Calculated properties

## rhombohedral Ga3InAsSb3 (space group R3m, #160), biaxially strained by -1.5% in the (0001) plane
PET-OMat-S (machine-learned potential) results
energy difference ΔE with respect to the unstrained lattice: 4.011 meV/atom
average in-plane stress (tensile positive): -1.456 GPa

## orthorhombic strontium tin oxide (space group Cmcm, #63), +1.6% uniaxial strain parallel to [100]
DFT-PBEsol results
energy difference ΔE with respect to the unstrained lattice: 2.983 meV/atom
axial stress under uniaxial loading (tensile positive): 4.506 GPa

## rock-salt stannous selenide (space group Fm-3m, #225), -1.2% uniaxial strain parallel to [110]
DFT-PBEsol results
energy difference ΔE with respect to the unstrained lattice: 0.711 meV/atom
axial stress under uniaxial loading (tensile positive): -0.720 GPa

## La3In2 (space group Immm), -2.4% biaxial strain in the (010) plane
PET-OMAD-S (machine-learned potential) results
energy difference ΔE with respect to the unstrained lattice: 7.738 meV/atom
average in-plane stress (tensile positive): -1.720 GPa

## CdI2-type SiS2 (space group P-3m1), +3.6% shear strain between [11-20] and [0001]
DFT (LDA) results
energy difference ΔE with respect to the unstrained lattice: 0.862 meV/atom
shearing stress (τ): 0.430 GPa

## rhombohedral ordered Ga0.25Al0.75N (space group R-3m, #166), -3% (0001) biaxial strain, out-of-plane dimension fixed
TM results
energy difference ΔE with respect to the unstrained lattice: 36.91 meV/atom
average in-plane stress (tensile positive): -24.28 GPa

## SrMg2As2 (space group P-3m1), +4.5% uniaxial strain along [0001], other dimensions held
DFT-PBEsol results
energy difference ΔE with respect to the unstrained lattice: 13.07 meV/atom
axial stress under uniaxial loading (tensile positive): 3.718 GPa

## tetragonal PdLaGe2Si (space group I4mm, #107), +2% (100) biaxial strain, out-of-plane dimension fixed
MACE-MPA-0 (machine-learned potential) results
energy difference ΔE with respect to the unstrained lattice: 9.738 meV/atom
average in-plane stress (tensile positive): 3.697 GPa

## monoclinic Ga4CdZnO8 (space group C2/m, #12), sheared by +1.2% between the [001] and [010] axes
DFT-PBEsol results
energy difference ΔE with respect to the unstrained lattice: 0.241 meV/atom
shearing stress (τ): 0.594 GPa

## β-Ga2Se3 (space group Cc), +1.6% biaxial strain in the (001) plane
DFT (LDA) results
energy difference ΔE with respect to the unstrained lattice: 3.270 meV/atom
average in-plane stress (tensile positive): 1.306 GPa

## rhombohedral AuBa2O2Cl (space group R-3m, #166), biaxially strained by +1% in the (11-20) plane
DFT-PBEsol results
energy difference ΔE with respect to the unstrained lattice: 0.977 meV/atom
average in-plane stress (tensile positive): 0.619 GPa

## LaLuCu2O2Se2 (space group P4mm), -1% biaxial strain in the (100) plane
MACE-MPA-0 (machine-learned potential) results
energy difference ΔE with respect to the unstrained lattice: 1.356 meV/atom
average in-plane stress (tensile positive): -1.233 GPa

## MgHgSn2As3P (space group P1), +2.25% biaxial strain in the (001) plane
DFT-PBEsol results
energy difference ΔE with respect to the unstrained lattice: 5.319 meV/atom
average in-plane stress (tensile positive): 1.380 GPa

## cubic potassium metatantalate (space group Pm-3m, #221), sheared by +3.6% between the [110] and [001] axes
DFT-PBEsol results
energy difference ΔE with respect to the unstrained lattice: 5.106 meV/atom
shearing stress (τ): 3.591 GPa

## GeSi7 (space group I-42m), +3% biaxial strain in the (001) plane, other dimensions held
DFT-PBEsol results
energy difference ΔE with respect to the unstrained lattice: 22.63 meV/atom
average in-plane stress (tensile positive): 5.585 GPa

## hexagonal dilithium peroxide (space group P-62m, #189), +2% uniaxial strain parallel to [1-100]
DFT (LDA) results
energy difference ΔE with respect to the unstrained lattice: 1.471 meV/atom
axial stress under uniaxial loading (tensile positive): 3.229 GPa

## trigonal Na2K3RbAs2 (space group P3m1, #156), -2% uniaxial strain parallel to [11-20]
DFT-PBEsol results
energy difference ΔE with respect to the unstrained lattice: 1.205 meV/atom
axial stress under uniaxial loading (tensile positive): -0.598 GPa

## tetragonal La2SrS2F4 (space group I4/mmm, #139), biaxially strained by +0.5% in the (001) plane
DFT-PBEsol results
energy difference ΔE with respect to the unstrained lattice: 0.418 meV/atom
average in-plane stress (tensile positive): 0.758 GPa

## tetragonal SnHgCu2Te4 (space group I-42m, #121), +2.25% (001) biaxial strain, out-of-plane dimension fixed
DFT-r2SCAN results
energy difference ΔE with respect to the unstrained lattice: 9.460 meV/atom
average in-plane stress (tensile positive): 2.111 GPa

## cubic Zn4OTe3 (space group P-43m, #215), biaxially strained by -1.5% in the (001) plane
optB88-vdW results
energy difference ΔE with respect to the unstrained lattice: 2.236 meV/atom
average in-plane stress (tensile positive): -0.897 GPa

## trigonal ordered Ga0.5Al0.5As (space group P3m1, #156), biaxially strained by +1.5% in the (0001) plane
GFN1-xTB (tight binding) results
energy difference ΔE with respect to the unstrained lattice: 4.144 meV/atom
average in-plane stress (tensile positive): 1.869 GPa

## monoclinic Zn2CdMgS4 (space group Cm, #8), biaxially strained by +2.4% in the (001) plane
DFT-r2SCAN results
energy difference ΔE with respect to the unstrained lattice: 6.668 meV/atom
average in-plane stress (tensile positive): 2.027 GPa

## rhombohedral SnAl2MgO6 (space group R3, #146), biaxially strained by +1.5% in the (0001) plane
DFT-r2SCAN results
energy difference ΔE with respect to the unstrained lattice: 6.488 meV/atom
average in-plane stress (tensile positive): 6.998 GPa

## rhombohedral BiCa2Br (space group R-3m, #166), uniaxial [0001] strain of +2%, laterally clamped
r2SCAN+SOC results
energy difference ΔE with respect to the unstrained lattice: 1.437 meV/atom
axial stress under uniaxial loading (tensile positive): 0.694 GPa

## L12 Pt3Ag (space group Pm-3m), +2.4% biaxial strain in the (001) plane
vdW-DF3-opt2 results
remark: doubtful
energy difference ΔE with respect to the unstrained lattice: 9.057 meV/atom

## MgZn4Se3Te2 (space group R3m), +2% biaxial strain in the (0001) plane
DFT-r2SCAN results
energy difference ΔE with respect to the unstrained lattice: 6.587 meV/atom
average in-plane stress (tensile positive): 1.975 GPa

## orthorhombic GaAl3C2O2 (space group Fmm2, #42), +1.6% uniaxial strain parallel to [010]
DFT (LDA) results
energy difference ΔE with respect to the unstrained lattice: 2.004 meV/atom
axial stress under uniaxial loading (tensile positive): 3.587 GPa

## tetragonal TiSi2C3 (space group I-4m2, #119), +0.75% uniaxial strain parallel to [001]
DFT (LDA) results
energy difference ΔE with respect to the unstrained lattice: 0.425 meV/atom
axial stress under uniaxial loading (tensile positive): 1.890 GPa

## cubic cadmium peroxide (space group Pa-3, #205), biaxially strained by -3.6% in the (110) plane
vdW-DF-C09 results
energy difference ΔE with respect to the unstrained lattice: 14.98 meV/atom
average in-plane stress (tensile positive): -5.338 GPa

## orthorhombic BaAsF (space group Cmcm, #63), +2% (001) biaxial strain, out-of-plane dimension fixed
DFT-r2SCAN results
energy difference ΔE with respect to the unstrained lattice: 6.355 meV/atom
average in-plane stress (tensile positive): 2.028 GPa

## rhombohedral SnCa3Sr3S8 (space group R-3m, #166), +3% uniaxial strain parallel to [11-20]
DFT-r2SCAN results
energy difference ΔE with respect to the unstrained lattice: 5.173 meV/atom
axial stress under uniaxial loading (tensile positive): 2.079 GPa

## triclinic SnGe7Si4 (space group P1, #1), biaxially strained by +0.8% in the (001) plane
DFT-r2SCAN results
energy difference ΔE with respect to the unstrained lattice: 1.657 meV/atom
average in-plane stress (tensile positive): 1.440 GPa